Calculated properties

| crystal | symmetry | case | theory | remark | result |
|---|---|---|---|---|---|
| Sc/H co-doped o-HfO2 (nonpolar Pbcn, Sc on 6.25% of cation sites, H on 3.12% of anion sites) | - | stress-free, one quasi-random Hf30Sc2O62H2 cell | DFT (LDA) | not checked against measurements | shortest pseudocubic lattice parameter 4.887 angstrom; intermediate pseudocubic lattice parameter 5.143 angstrom; longest pseudocubic lattice parameter 5.628 angstrom |
| thermal ALD of Ni on Ni(111) using Ni(CH2CHCH2)2 and (CH3)2NNH2 | - | doses: 10 Pa for 2 s then 100 Pa for 10 s, with 5 s purges | a mean-field microkinetic model on r²SCAN+rVV10//rev-vdW-DF2 (worse than guessing on published processes) | this model missed its lab check; the model has no sink for the precursor's carbon, so any that stays limits growth; unlimited, CVD-like growth from an endless supply of gas, with solid C favoured | net growth per cycle (GPC) of Ni at 300 °C 0.16 atoms/nm²; net growth per cycle (GPC) of Ni at 400 °C 2.3 atoms/nm² |
| NiAl | Pm-3m, cubic | randomly distributed Ar_Al substitutional defects, 6.1 per 100 lattice sites, or 12% of the Al sites, atoms at rest, averaged over directions | LDA + Kubo-Greenwood on PBEsol geometries | the lattice partly rebuilt itself on relaxing; a cell changed shape, which a film might not allow | ρ0 70.6 uOhm cm; ρ_res/c (c = defect concentration) 12 μΩ cm per % of sites |
| VSi2 | P6222, hexagonal | O_i defect, under 1 bar each of H2O and H2, if no compound forms | RPBE on rescaled r²SCAN geometries | not checked against measurements | log₁₀ ceq (dissolved O atoms per host atom, T = 100 °C) -39.7; log₁₀ ceq (dissolved O atoms per host atom, T = 400 °C) -22.9; log₁₀ ceq (dissolved O atoms per host atom, T = 800 °C) -14.9 |
| monoclinic HfO2 | - | Ca_Hf–S_O pair, charge +1, spin 1/2, on the O site with 3 Hf at a mean 2.08 Å, about C1 symmetry, nucleus: Hf with 6 O at 2.02 to 2.20 Å and 1 S at 2.50 Å, 2.5 Å from the atom with the most spin | PBEsol on HSE06 geometries | this charge is never the stable one; the isotropic part lacks core polarization | ¹⁷⁷Hf Fermi contact hyperfine interaction -8.27 MHz; axial part (A∥ − A_iso)/2 of the ¹⁷⁷Hf hyperfine tensor 0.74 MHz |
| ZnInGaO4 | R3m | Gd on Ga's site, ordered model, neutral, 1e20 defects/cm³, averaged over directions | PBEsol (partly with r²SCAN force constants) + T-matrix and Boltzmann transport | the same calculation in r2SCAN missed its lab check; the real, disordered material conducts heat much less well | lattice thermal conductivity (T = 300 K, boundary mean free path Λb = 20 nm) 4.71 W m⁻¹ K⁻¹; lattice thermal conductivity (T = 300 K, boundary mean free path Λb = 100 nm) 7.75 W m⁻¹ K⁻¹; lattice thermal conductivity (T = 300 K, boundary mean free path Λb = 1000 nm) 12.7 W m⁻¹ K⁻¹ |
| amorphous phase of In-Ga-Zn-O with 2:1:2 cation stoichiometry | - | O atom (bonded to 2 In and 1 Zn; 2.99 Å from the defect) at an O vacancy holding two H (charge 0; as two H on metals; the missing O was bonded to 1 In, 1 Ga and 1 Zn; nearest metals Ga at 1.7 Å, Zn at 2.1 Å, In at 2.2 Å, Zn at 3.4 Å and Ga at 3.5 Å) | LAK on r²SCAN geometries | such values missed their lab check; a learned potential made the glass | ¹⁷O quadrupole coupling constant (C_Q) 5.17 MHz |
| the product complex of the gas-phase abstraction TaH3Cp2 + F → TaH2Cp2 + HF | - | doublet | ωB97X-D3(BJ) | - | molar entropy at 298 K and 1 bar referenced to the isolated reactants -99.4 J/(mol K); overall charge on the first reactant's atoms by Hirshfeld (stockholder) partitioning 0.26 e; sum of atomic spin populations over the first reactant 0.99 |
| Si2H6 adsorbed on monolayer WS2 (freestanding) | - | coverage 0.72 per nm², intact | RPBE-D3//r²SCAN+rVV10 | not checked against measurements | energy of adsorption, negative when adsorption is favorable -0.36 eV |
| Zr–O bond cleavage in ZrF3-OZr(OH)3 (a cluster model of ZrO2) by H2O2 in aqueous solution with the reagent's O–O bond left intact | - | 3 further explicit waters, etchant at 1 mol/L, a path on which the metal first binds the new group | LC-ωPBE-D3(BJ)/SMD//B3LYP-D4 | this method missed its lab check; includes the metal's uptake of water; the metal may hold too few waters; forms with a further bridge, which can be much lower, were left out | G(reactant complex) − G(separated reactants) at 25 °C -79.4 kJ mol⁻¹; G_rel of the 1st TS (forming Zr–O bond, 25 °C, zero at separated reactants) -56.4 kJ mol⁻¹; relative Gibbs energy of intermediate 1 (bond intact, new group other than H2O on the metal center, 25 °C, separated reactants = 0) -92.8 kJ mol⁻¹; ΔG of TS2 vs. separated reactants (H transfer, 25 °C) -94.2 kJ mol⁻¹; second-intermediate free energy referenced to the free reactants (bond not yet broken, entering group other than water bonded to the metal, 25 °C) -113.8 kJ mol⁻¹ |
| reaction Hf(NH3)Cp2Cl2* → Hf(HCl)(NH2)Cp2Cl* on Hf/N-terminated HfN(100) | - | - | optB88-vdW//rev-vdW-DF2 | the same calculation in rev-vdW-DF2 missed its lab check; the barrier may be far too high, as the path may not begin at the reactant's lowest pose; only an estimate, as no saddle converged | activation energy from the adsorbed reactant 2.13 eV |
| hydrogen-free a-SiOC containing 9 at.% carbon (Si42C10O64 cell) | - | reaction Si-C + HCl → Si-Cl + H-C of one molecule with one Si-C bond, at one 1.89 Å bond picked as typical, with the attacked Si bonded to 2 O and 2 C, and the leaving C to 4 Si at angles of 84°, 103° and 112° to the bond | r²SCAN+rVV10 | the glass is a bond-switching model; other bonds change too | ZPE correction to ΔE_rxn (relative to the separated gas molecule and glass) 0.17 eV |
| Ruddlesden-Popper phase Sr4Ti3O10 with 2 Sn substituted for Ti in a cell of 2 formula units | - | lowest arrangement found, stress-free, space group Cmce, the ideal Ruddlesden-Popper cell's axes a ≤ b | PBEsol on r²SCAN+rVV10 geometries | not checked against measurements; the Ruddlesden-Popper cell can't hold tilts that may lower it; functionals give different space groups | average a-axis dynamical effective charge of tin 4.20 e; average Sn Born charge Z* parallel to b 4.20 e; average Born effective charge of Sn along the c axis 4.98 e; average a-axis dynamical effective charge of oxygen -2.79 e; average O Born charge Z* parallel to b -2.79 e; average Born effective charge of O along the c axis -2.67 e |
| CoSi2 | Fm-3m, cubic | Bi_Co defect | DFT-r2SCAN | - | QTAIM atomic charge q(Bi) -0.41 e; Bi site moment, m(Bi) 0 μB; relaxation volume 24.9 Å³; nearest Bi–Si separation 2.69 angstrom |
| gas-phase ion-pair formation e⁻ + Fe(acac)3 → Fe(acac)2⁺ + acac⁻ + e⁻ | - | acac: acetylacetonato | PBE0-D3(BJ)//ωB97X-D3(BJ) | not checked against measurements | reaction threshold energy from thermochemistry at 0 K 6.03 eV |
| tetragonal rutile SnO2 | - | N_O–N_O pair, charge +2, spin 1, about C1 symmetry | PBEsol on HSE06 geometries | such values missed their lab check; not corrected for spin contamination | electron spin dipole-dipole part of the fine-structure parameter D 13817 MHz; magnitude of the spin-spin contribution to the fine-structure parameter E 183 MHz |